Computed values

[DFT-r2SCAN] Pb2HgSe2Te (space group Cm): volume = 31 A^3/atom
[PBEsol+D3(BJ)] AlSe₂ (space group P1, no. 1) (remark: doubtful: it includes the strain energy of another functional's geometry): formation energy = -0.5 eV per atom